First-principles data

At the GGA-PBE level, PtTl2(110) surface in I4/mcm shows a surface energy of 0.28 J/m^2.

According to r²SCAN, the (110) surface of CaLuAu2 in Fm-3m has a surface energy of 0.88 J/m^2.

At the r²SCAN level, the (101) surface of LaRuSi3 in I4mm shows a surface energy of 1.51 J/m^2.

At the r2SCAN+rVV10 level, rocksalt LaS(100) surface shows a surface energy of 0.80 J/m^2.

At the r2SCAN+rVV10 level, BiSCl(0001) surface in R-3m shows a surface energy of 0.18 J/m^2.

At the GGA-PBE level, the (111) surface of ReBe2 in Fd-3m shows a surface energy of 2.79 J/m^2.

At the r2SCAN+rVV10 level, Y6H8Se5(0001) surface in R3m shows a surface energy of 0.40 J/m^2.

At the GGA-PBE level, Ba2Ir(110) surface in I4/mcm (remark: perhaps lowered by a distortion) shows a surface energy of 0.21 J/m^2.

At the r²SCAN level, the (10-13) surface of GeNbS2 in P-6m2 shows a surface energy of 0.15 J/m^2.

At the GGA-PBE level, CsLi2Pt3(11-20) surface in P6/mmm shows a surface energy of 0.75 J/m^2.

At the r2SCAN+rVV10 level, YRhZn(101) surface in Pnma shows a surface energy of 1.57 J/m^2.

At the r2SCAN+rVV10 level, Ba3Ir4Sn4(110) surface in I-43m (a different cut) shows a surface energy of 1.17 J/m^2.

At the r2SCAN+rVV10 level, Ra2CuO2I(0001) surface in R-3m (remark: may be polar) shows a surface energy of 1.12 J/m^2.

According to r²SCAN, Ca3Ni5In(010) surface in Imma (another termination, nonmagnetic calculation) has a surface energy of 1.10 J/m^2.

According to r²SCAN, Li2Ba2Ta3O10(001) surface in I4/mmm has a surface energy of 0.84 J/m^2.

According to r2SCAN+rVV10, K2ThC6(100) surface in C2/c has a surface energy of 0.28 J/m^2.

According to r²SCAN, the (010) surface of BaLuPt2 in Pmn21 has a surface energy of 0.55 J/m^2.

According to r²SCAN, IrPS(010) surface in P21/c has a surface energy of 1.38 J/m^2.

According to r2SCAN+rVV10, Li3YSb2(01-12) surface in P-3m1 has a surface energy of 0.74 J/m^2.

At the r²SCAN level, Be4P6N12S(1-10) surface in P1 (remark: may be polar) shows a surface energy of 1.37 J/m^2.

At the r²SCAN level, L12 Pt3Zn(110) surface shows a surface energy of 1.88 J/m^2.

At the GGA-PBE level, La2Bi(112) surface in I4/mmm shows a surface energy of 0.67 J/m^2.

At the GGA-PBE level, CrB-type YSi(111) surface shows a surface energy of 1.12 J/m^2.

According to r2SCAN+rVV10, AgBaN(001) surface in I4/mmm has a surface energy of 0.65 J/m^2.

According to r²SCAN, Ta3Ru2CuSn3(110) surface in Cc (remark: may be polar) has a surface energy of 1.91 J/m^2.

According to r²SCAN, the (100) surface of BaRhIn3 in Pm-3m has a surface energy of 0.65 J/m^2.

At the r²SCAN level, the (001) surface of La2RuSiAs in P4/nmm shows a surface energy of 0.51 J/m^2.

At the r2SCAN+rVV10 level, LaBi2(100) surface in I4/mmm shows a surface energy of 0.67 J/m^2.

According to r²SCAN, Y2SbTe(001) surface in P4/mmm has a surface energy of 0.52 J/m^2.

According to r2SCAN+rVV10, Na3RhF6(10-1) surface in P21/c (a different cut) (remark: perhaps lowered by a distortion) has a surface energy of 0.98 J/m^2.

At the r²SCAN level, Y2AlSi2(101) surface in Immm shows a surface energy of 1.46 J/m^2.

According to r²SCAN, hcp Hf(10-11) surface has a surface energy of 1.96 J/m^2.